Simulation summary

We ran r²SCANh on BiAc₄O₄Br (space group Cmmm, orthorhombic) and found that its computed least direct gap is 2.54 eV, its density is 8.45 g/cm³ and its energy above competing phases is -59 meV/atom.
When KMnCl₃ (potassium manganese chloride) (space group Pnma, orthorhombic) is calculated with r²SCAN+U, the computed least direct gap is 4.82 eV.